Simulation summary

formula, space group, system, method, remark, result
ordered Ta0.5Nb0.5P, Pc, +3% biaxial strain in the (001) plane, SevenNet-l3i5 (machine-learned potential), -, E_strain 32.39 meV per atom; mean biaxial stress (tension positive) 10.54 GPa
2H-CuAlO2, P63/mmc, -1.2% biaxial strain in the (0001) plane, r2SCAN, -, E_strain 3.422 meV per atom; mean biaxial stress (tension positive) -4.729 GPa
C2NbV, P-6m2, -3% biaxial strain in the (0001) plane, PET-OMat-S (machine-learned potential), -, E_strain 24.62 meV per atom; mean biaxial stress (tension positive) -14.82 GPa
InPd, Pm-3m, -1.5% uniaxial strain along [001], PET-MAD-S 1.6 (machine-learned potential), -, E_strain 0.367 meV per atom; axial stress under uniaxial loading (tensile positive) -0.446 GPa
B1 silver(I) chloride, -, +3.38% shear strain between [110] and [001], PET-OMAD-S (machine-learned potential), -, E_strain 0.348 meV per atom; shear stress 0.160 GPa
HfZrO4, Pc, -1.6% biaxial strain in the (001) plane, PBEsol, -, E_strain 7.655 meV per atom; mean biaxial stress (tension positive) -6.550 GPa
InN3ScY, P3m1, +3.6% shear strain between [11-20] and [0001], PET-OMat-S (machine-learned potential), -, E_strain 4.018 meV per atom; shear stress 2.748 GPa
Al2Au2Pr, P4/nmm, +1.5% biaxial strain in the (110) plane, SevenNet-l3i5 (machine-learned potential), -, E_strain 2.700 meV per atom; mean biaxial stress (tension positive) 1.397 GPa
monoclinic indium(II) selenide, -, +2.4% biaxial strain in the (001) plane, PBE+D3(BJ), -, E_strain 6.219 meV per atom; mean biaxial stress (tension positive) 1.636 GPa
hcp copper, P63/mmc, "+3% biaxial strain in the (11-20) plane, other dimensions held", PBEsol, doubtful, E_strain 16.37 meV per atom; mean biaxial stress (tension positive) 9.470 GPa
double perovskite Ba2NbO6Sc, -, -0.8% biaxial strain in the (001) plane, PBEsol, -, E_strain 2.113 meV per atom; mean biaxial stress (tension positive) -2.834 GPa
zirconium silicon sulfide, P4/nmm, -2.4% biaxial strain in the (001) plane, PBE, -, E_strain 17.69 meV per atom; mean biaxial stress (tension positive) -6.708 GPa
Ag2CuSn, Pmm2, "+2% biaxial strain in the (001) plane, other dimensions held", LDA, -, E_strain 10.86 meV per atom; mean biaxial stress (tension positive) 5.009 GPa
CuIn2LiTe4, I-4, "+3% biaxial strain in the (001) plane, other dimensions held", PET-MAD-S 1.6 (machine-learned potential), -, E_strain 12.26 meV per atom; mean biaxial stress (tension positive) 1.948 GPa
rock-salt scandium mononitride, -, "-2.4% uniaxial strain along [110], other dimensions held", SevenNet-l3i5 (machine-learned potential), -, E_strain 8.444 meV per atom; axial stress under uniaxial loading (tensile positive) -10.10 GPa
Pt3S2Se3Te, -, "freestanding sheet, -1% biaxial strain in its plane", PBEsol, -, "E_strain 2.478 meV per atom; average in-plane stress σ2D (+ tensile, − compressive) -0.991 N/m"
Ga5As4Sb, Cm, "+3% uniaxial strain along [010], other dimensions held", PET-OMat-S (machine-learned potential), -, E_strain 7.156 meV per atom; axial stress under uniaxial loading (tensile positive) 2.994 GPa
Fe3Ge, Pm-3m, -0.5% uniaxial strain along [110], PET-OMat-S (machine-learned potential), -, E_strain 0.173 meV per atom; axial stress under uniaxial loading (tensile positive) -0.941 GPa
CuPt-ordered Ga0.5Al0.5As, -, -3% uniaxial strain along [1-100], PBE, -, E_strain 7.112 meV per atom; axial stress under uniaxial loading (tensile positive) -3.153 GPa
MgO6Zn5, P3m1, -2% uniaxial strain along [1-100], PBEsol, -, E_strain 1.907 meV per atom
Ca2Ni6P5, I4/mmm, +3% uniaxial strain along [001], MACE-MPA-0 (machine-learned potential), -, E_strain 4.750 meV per atom; axial stress under uniaxial loading (tensile positive) 3.333 GPa
ordered CuGa0.5Al0.5Se2, I-4, +1.5% uniaxial strain along [100], PET-OMAD-S (machine-learned potential), -, E_strain 0.674 meV per atom; axial stress under uniaxial loading (tensile positive) 0.696 GPa
ordered W0.75Mo0.25O3, I4mm, "+1.5% biaxial strain in the (100) plane, other dimensions held", PBEsol, -, E_strain 7.759 meV per atom; mean biaxial stress (tension positive) 6.070 GPa
Se2S, C2, -1% biaxial strain in the (001) plane, PET-OMAD-S+D3(BJ) (machine-learned potential), doubtful: it relaxed to a cell whose proportions differ from the given one's by over 8%, E_strain 0.416 meV per atom; mean biaxial stress (tension positive) -0.333 GPa
wurtzite cadmium(II) telluride, P63mc, "-1.5% uniaxial strain along [0001], other dimensions held", bond-order (force field), -, E_strain 1.552 meV per atom; axial stress under uniaxial loading (tensile positive) -0.979 GPa
AuIn2Ni, P2/m, +0.75% biaxial strain in the (100) plane, PBE, doubtful, E_strain 0.773 meV per atom
PbBrI, P3m1, +1.6% biaxial strain in the (0001) plane, LDA, -, E_strain 1.628 meV per atom; mean biaxial stress (tension positive) 0.474 GPa
GeSi3TaW, P4mm, +6.75% shear strain between [100] and [001], PET-OMat-S (machine-learned potential), -, E_strain 33.02 meV per atom; shear stress 10.70 GPa
Co2Mn3Ni7, P2/m, +1.6% biaxial strain in the (001) plane, MEAM (force field), -, E_strain 5.372 meV per atom; mean biaxial stress (tension positive) 4.693 GPa
InN3Sc2, P-3m1, +2% biaxial strain in the (10-10) plane, PET-OMAD-S (machine-learned potential), -, E_strain 10.96 meV per atom; mean biaxial stress (tension positive) 7.338 GPa
In3P2As, Cm, -1% biaxial strain in the (001) plane, GFN1-xTB (tight binding), -, E_strain 1.676 meV per atom; mean biaxial stress (tension positive) -0.996 GPa
KCuH3, I4/mcm, +3% biaxial strain in the (001) plane, PBE+D3(BJ), -, E_strain 3.007 meV per atom; mean biaxial stress (tension positive) 1.361 GPa